HSE06 run on Sc6Al2CO (space group Fm-3m, #225) finished: mean density of states in a window of roughly ±0.4 eV centred on EF = 0.396 states/eV per atom
PBEsol run on (010) GaAl4P4As surface (space group Cm, #8), 3.9 Å film finished: surface energy γ = 0.75 J m-2